DFT results

Within r²SCAN, SnInRu2 (space group P4/mmm, tetragonal) is found to have a R(450 nm) of 37 %, a R(550 nm) of 50 %, a R(633 nm) of 48 % and a R(650 nm) of 47 %. Within r²SCAN, La2Pd6Si (space group P-3m1) is found to have an avg. Bader vol. (La) of 19.7 Å³, an avg. Bader vol. (Pd) of 19.4 Å³ and an avg. Bader vol. (Si) of 12.5 Å³. Within r²SCAN, Zn4Ni5V (space group P4/mmm, tetragonal) is found to have an unscreened plasma frequency of 4.92 eV, a root mean square (RMS) electron velocity on the Fermi surface of 4.66 ×10⁵ m/s, a bulk resistivity × electron mean free path of 10.4 ×10⁻¹⁶ Ω m², a plasma frequency along the direction where it is lowest of 4.75 eV, an ω_p,max of 5.23 eV and a ρλ along the most favorable axis of 10.2 ×10⁻¹⁶ Ω m². Within r²SCAN, AlPtRhNi (space group I-4m2, tetragonal) is found to have a Fermi-level density of states g(E_F) in the presence of SOC of 0.60 per eV per atom and an atomization energy per atom with SOC of 5.26 eV/atom.